Simulation summary

r2SCAN+rVV10 predicts that the tetragonal FePt(100)/orthorhombic Al2TiO5(011) interface (remark: this method failed a lab check: work of separation) has a W_sep of 0.75 J/m2.
r2SCAN+rVV10 predicts that the cubic YSe(100)/cubic ZrOS(100) interface (remark: this method failed a lab check: work of separation) has a W_sep of 1.71 J/m2.
DFT (r2SCAN) predicts that a-Dy0.7Ta0.3O1.54N0.17/GaAs (remark: a learned potential made the glass; this method failed its lab check) has a density ρ of the insulating film of 8.126 g/cm3 and an insulator's high-frequency relative permittivity ε∞ of 4.046.
r2SCAN+rVV10 predicts that the rhombohedral Ca2PI(0001)/trigonal HfS2(0001) interface has a W_sep of 0.14 J/m2, a shortest film–substrate distance of 3.65 Å and an interfacial dipole energy of -0.28 eV.
r2SCAN+rVV10 gives the trigonal Ca(OH)2(0001)/rutile RuO2(100) interface (remark: an idealized interface; this method failed its lab check) a relaxed-ion inverse interface capacitance of -5.0 m²/F and an interface contribution to EOT (relaxed ions) of -1.7 Å.
hybrid DFT (HSE06) predicts that zinc sulfide in F-43m has a calculated band-gap energy with spin-orbit effects included of 3.41 eV. In the lab, ZnS (F-43m) shows a band gap of 3.84 eV (β, zincblende).
r2SCAN+rVV10 gives the WC-type ZrTe(10-10)/orthorhombic SiS2(010) interface (remark: this method failed a lab check: work of separation) a W_sep of 0.29 J/m2.
r2SCAN with HSE06 band edges gives the NbGe2/InP(110) contact (remark: this method failed a lab check: a barrier's change between two contacts on one III–V crystal; this method failed a lab check: a barrier's change between two nitrides or other such compounds on Si or Ge) an Ec − EF at the interface of 0.27 eV and an EF − Ev at the interface of 1.07 eV.
r2SCAN+rVV10 gives the tetragonal V3B2(201)/perovskite YScO3(001) interface a shortest film–substrate distance of 1.98 Å and an interfacial dipole energy of 1.90 eV.
r2SCAN+rVV10 gives the rutile IrO2(110)/SiO2(001) (P4_12_12) interface a shortest film–substrate distance of 1.66 Å.
r2SCAN+rVV10 predicts that the tetragonal ZnSiAs2(100)/tetragonal Si3Ge(110) [diamond structure (100)] interface, fit 2 has a shortest cross-interface distance d_min of 2.31 Å.
r2SCAN+rVV10 predicts that the cubic TaN(100)/rhombohedral LiTaO3(11-20) interface (remark: this method failed a lab check: work of separation) has a W_sep of 2.05 J/m2.
DFT (r2SCAN) gives the YB12/CdZnTe2(110) contact an interfacial energy per unit area (γ_int) of 1.62 J/m2.
r2SCAN+rVV10 with HSE06 band edges gives monolayer PtTe2 on Ru(11-20) (remark: the sheet didn't stay whole; this method failed a lab check: a barrier's change between two contacts, against spectra) an Ec − EF at the interface of 1.265 eV and an EF − Ev at the interface of -0.614 eV.
r2SCAN+rVV10 gives the cubic NbRuSb(100)/tetragonal BaTiO3(100) interface a W_sep of 1.56 J/m2, a shortest film–substrate distance of 1.94 Å and an interfacial dipole energy of -0.09 eV.
a dielectric-dependent hybrid + SOC predicts that PbHf0.75Sn0.25O3/KTa0.75Nb0.25O3 on NdScO3(001) (remark: this method failed a lab check: barrier for electrons) has a conduction band offset ΔEc (positive if lower in the first layer) of -0.406 eV.